Computed values

The Ga vacancy in zinc-blende gallium antimonide (charge -3, no free-carrier scattering, 1e20 defects/cm³, 300 K, relaxation-time approximation) was studied in r²SCAN + T-matrix and Boltzmann transport (remark: this method missed its lab check on dopants that give free carriers; the defect's scattering is probably a little low; a lower structure may have been missed; this charge state may not be the stable one), where its phonon frequency (below which 50% of the heat is carried) equals 0.90 THz and its phonon mean free path (below which 50% of the heat is carried) equals 310 nm.
An O atom (bonded to 1 In and 3 Zn; 3.13 Å from the defect) at interstitial H (charge -1; as a hydroxyl; nearest metals Zn at 2.5 Å, Zn at 2.6 Å, Zn at 2.6 Å, Zn at 2.6 Å and In at 2.7 Å) in a-InGaZnO (In:Ga:Zn = 1:1:2) was studied in r2SCAN (remark: such values missed their lab check; a learned potential made the glass; it may ionize in a larger cell; metals trap two of the electrons, and in HSE06 such forms are almost never as stable as charge +1; includes a lasting rearrangement of the glass), where its quadrupole coupling C_Q of ¹⁷O equals 2.60 MHz and its field-gradient asymmetry η equals 0.42.
Y on Hf's site next to interstitial Li in monoclinic HfO2 in P21/c (charge -1, spin 1/2, about C1 symmetry, nucleus: Hf with 7 O at 2.04 to 2.26 Å, 3.64 Å from the atom with the most spin) was studied in DD-PBE0 on HSE06 geometries (remark: hardly checked against measurements for such a metal; this charge is never the stable one; the orbital term is left out, and may be large; the isotropic part lacks core polarization), where its isotropic ¹⁷⁷Hf hyperfine coupling a equals 12.8 MHz and its axial ¹⁷⁷Hf hyperfine coupling b (A∥ = a + 2b) equals -0.39 MHz.
Within HSE06, an O vacancy with added N near the interface of amorphous HfO2 on amorphous InGaZn4O7 (0.2 Å into the amorphous HfO2 from interface 1) (remark: one site in one model; shallow levels aren't counted; the passivant doesn't stay bonded at the defect; a nearby site is lower; a lower state of another sort isn't counted; includes a wider rearrangement of the stack; a more oxidized form may be more stable) is found to have a stable charge with the Fermi level at the VBM of amorphous InGaZn4O7 of 5 e and a stable charge with the Fermi level at the CBM of amorphous InGaZn4O7 of 1 e.
Within r²SCAN ΔSCF on r²SCAN+rVV10 geometries, a C atom (bonded to 2 C and N, and to C of the surface) of intact adsorbed aniline on bare 4H-SiC(11-20) (coverage 0.93 per nm²) (remark: not checked against measurements) is found to have a core-level C 1s binding-energy shift (relative to C bonded to N and 2 C in gaseous aniline) of 0.67 eV, an initial-state part of the C 1s shift (relative to C bonded to N and 2 C in gaseous aniline) of 2.55 eV and a final-state (screening) part of the C 1s shift (relative to C bonded to N and 2 C in gaseous aniline) of -1.88 eV.
The reaction Si-C + HBr → Si-Br + H-C of one molecule with one Si-C bond in CH2-bridged OSG (SiCOH) with CH2 at 25% of the bridging sites (modeled as Si32C16O48H32) (at one 1.85 Å bond picked as typical, with the attacked Si bonded to 2 O and 2 C, and the leaving C to 2 H and 2 Si at angles of 109°, 109° and 110° to the bond, with the molecule beside it, before it reacts) was studied in r²SCAN+rVV10 (remark: the glass is a bond-switching model), where its Bader charge of the attacked Si equals 3.02 e, its Bader charge of the leaving C equals -1.50 e, its Bader charge of the molecule's Br equals -0.14 e and its Bader charge of the transferred H equals 0.15 e.
Within optB88-vdW//rev-vdW-DF2, NH2 adsorbed on Ru(0001) precovered with 1.9 (MeCp) per nm² (1.59 nm² cell) (remark: the same calculation in rev-vdW-DF2 missed its lab check on clean surfaces) is found to have a formation energy (against NH3(g) and H2(g)) of -0.57 eV.
Within r2SCAN, Cl on O's site in amorphous Ga-Zn oxide (Ga:Zn = 1:2) (charge +1, as a chloride ion, with Cl bonded to Ga at 2.28 Å, Ga at 2.44 Å, Zn at 2.71 Å) (remark: a learned potential made the glass) is found to have a highest harmonic wavenumber of the defect's atoms, with the host held of 311 cm-1 and a Bader charge of that Cl of -0.66 e.